r2SCAN, for the best-conducting or the mean polarisation run on rhombohedral MgCu₃S₈ in No. 148 finished: lowest plasmon resonance energy (max-conductivity or avg. polarization) = 1.68 eV
r2SCAN+rVV10, for the best-conducting or the mean polarisation run on tetragonal Zr₄YN₄ in No. 87 (remark: above a zero of ε1 at 3.21 eV that is too damped to count) finished: lowest plasmon resonance energy (max-conductivity or avg. polarization) = 14.51 eV
r2SCAN, for the best-conducting or the mean polarisation run on Li63Al8N8 in P3m1, wavelength: 800, thickness: 10 finished: lowest plasmon resonance energy (max-conductivity or avg. polarization) = 5.43 eV
PBEsol, for the best-conducting or the mean polarisation run on hexagonal AlIn₃Ho₅ in No. 193, wavelength: 633, thickness: 10 (remark: above a zero of ε1 at 0.33 eV that is too damped to count) finished: lowest plasmon resonance energy (max-conductivity or avg. polarization) = 12.81 eV
r2SCAN, for the best-conducting or the mean polarisation run on lithiated spinel TiLiO₂ (remark: above a zero of ε1 at 0.38 eV that is too damped to count) finished: lowest plasmon resonance energy (max-conductivity or avg. polarization) = 2.16 eV
r2SCAN, for the best-conducting or the mean polarisation run on cubic HfLaN₂ in No. 227 finished: lowest plasmon resonance energy (max-conductivity or avg. polarization) = 2.16 eV
r2SCAN, for the best-conducting or the mean polarisation run on In2NbS2 in P63/mmc finished: lowest plasmon resonance energy (max-conductivity or avg. polarization) = 4.20 eV
r2SCAN, for the best-conducting or the mean polarisation run on hexagonal Mg₂SiB₂ in No. 187 finished: lowest plasmon resonance energy (max-conductivity or avg. polarization) = 5.46 eV
r2SCAN, for the best-conducting or the mean polarisation run on Ba5O4 in I4/mmm (remark: above a zero of ε1 at 0.95 eV that is too damped to count) finished: lowest plasmon resonance energy (max-conductivity or avg. polarization) = 2.12 eV
PBEsol, for the best-conducting or the mean polarisation run on tetragonal YCa₃O₄ in No. 139, wavelength: 633, thickness: 10 finished: lowest plasmon resonance energy (max-conductivity or avg. polarization) = 2.19 eV
r2SCAN, for the best-conducting or the mean polarisation run on cubic SnZnPt in No. 216 (remark: above a zero of ε1 at 2.74 eV that is too damped to count) finished: lowest plasmon resonance energy (max-conductivity or avg. polarization) = 14.75 eV
r2SCAN, for the best-conducting or the mean polarisation run on Mg8Ti4C2O9N in P-3m1 (remark: above a zero of ε1 at 1.48 eV that is too damped to count) finished: lowest plasmon resonance energy (max-conductivity or avg. polarization) = 18.58 eV
r2SCAN, for the best-conducting or the mean polarisation run on Mg4Ti2O3N3 in P-3m1 (remark: above a zero of ε1 at 1.14 eV that is too damped to count) finished: lowest plasmon resonance energy (max-conductivity or avg. polarization) = 18.13 eV
r2SCAN, for the best-conducting or the mean polarisation run on Pt3Ga2Al4 in P-3m1 finished: lowest plasmon resonance energy (max-conductivity or avg. polarization) = 2.98 eV
r2SCAN, for the best-conducting or the mean polarisation run on monoclinic Al₂TcMo₂Nb₃ in No. 5 (remark: above a zero of ε1 at 0.17 eV that is too damped to count) finished: lowest plasmon resonance energy (max-conductivity or avg. polarization) = 20.41 eV
r2SCAN, for the best-conducting or the mean polarisation run on Na3Li3Ge2 in P63/mcm finished: lowest plasmon resonance energy (max-conductivity or avg. polarization) = 10.87 eV
r2SCAN, for the best-conducting or the mean polarisation run on MnCo2Ga3 in P4/mmm (remark: above a zero of ε1 at 1.60 eV that is too damped to count) finished: lowest plasmon resonance energy (max-conductivity or avg. polarization) = 18.21 eV
r2SCAN, for the best-conducting or the mean polarisation run on Nd7ThB48 in I4/mmm finished: lowest plasmon resonance energy (max-conductivity or avg. polarization) = 1.98 eV
r2SCAN, for the best-conducting or the mean polarisation run on orthorhombic Lu₃AsSeS in No. 44, wavelength: 633, thickness: 10 finished: lowest plasmon resonance energy (max-conductivity or avg. polarization) = 2.06 eV
r2SCAN, for the best-conducting or the mean polarisation run on cubic Ti₇AlN₈ in No. 225 finished: lowest plasmon resonance energy (max-conductivity or avg. polarization) = 2.61 eV
r2SCAN, for the best-conducting or the mean polarisation run on hexagonal SnCuMg in No. 187 (remark: above a zero of ε1 at 1.05 eV that is too damped to count) finished: lowest plasmon resonance energy (max-conductivity or avg. polarization) = 13.72 eV
r2SCAN, for the best-conducting or the mean polarisation run on cubic Sc₃NCl₃ in No. 214, wavelength: 1000, thickness: 10 (remark: above a zero of ε1 at 1.01 eV that is too damped to count) finished: lowest plasmon resonance energy (max-conductivity or avg. polarization) = 19.97 eV
r2SCAN, for the best-conducting or the mean polarisation run on monoclinic Hf₄C₃ in No. 12, wavelength: 3000, thickness: 10 (remark: above a zero of ε1 at 1.08 eV that is too damped to count) finished: lowest plasmon resonance energy (max-conductivity or avg. polarization) = 17.18 eV
r2SCAN, for the best-conducting or the mean polarisation run on tetragonal Cd₅Mg₃SbN in No. 99, wavelength: 800, thickness: 10 finished: lowest plasmon resonance energy (max-conductivity or avg. polarization) = 11.72 eV
r2SCAN, for the best-conducting or the mean polarisation run on trigonal Hf₂CCl₂ in No. 164 finished: lowest plasmon resonance energy (max-conductivity or avg. polarization) = 2.74 eV
r2SCAN, for the best-conducting or the mean polarisation run on trigonal Al₂Cu₃ in No. 164 (remark: above a zero of ε1 at 2.66 eV that is too damped to count) finished: lowest plasmon resonance energy (max-conductivity or avg. polarization) = 15.65 eV
r2SCAN, for the best-conducting or the mean polarisation run on rhombohedral Tb₁₂P₃Se₁₀ in No. 146, wavelength: 555, thickness: 200 finished: lowest plasmon resonance energy (max-conductivity or avg. polarization) = 1.99 eV
r2SCAN, for the best-conducting or the mean polarisation run on tetragonal ZnPt₂Ba₂ in No. 139 finished: lowest plasmon resonance energy (max-conductivity or avg. polarization) = 7.76 eV
PBEsol, for the best-conducting or the mean polarisation run on Ba2Pd in P42/mnm, wavelength: 633, thickness: 10 (remark: above a zero of ε1 at 0.27 eV that is too damped to count) finished: lowest plasmon resonance energy (max-conductivity or avg. polarization) = 6.63 eV
r2SCAN, for the best-conducting or the mean polarisation run on cubic CuMg in No. 221 finished: lowest plasmon resonance energy (max-conductivity or avg. polarization) = 12.07 eV
r2SCAN, for the best-conducting or the mean polarisation run on orthorhombic AlZnPt₂GeSi in No. 62 (remark: above a zero of ε1 at 2.73 eV that is too damped to count) finished: lowest plasmon resonance energy (max-conductivity or avg. polarization) = 17.37 eV
r2SCAN, for the best-conducting or the mean polarisation run on hexagonal AlSrSi in No. 187 (remark: above a zero of ε1 at 0.90 eV that is too damped to count) finished: lowest plasmon resonance energy (max-conductivity or avg. polarization) = 12.64 eV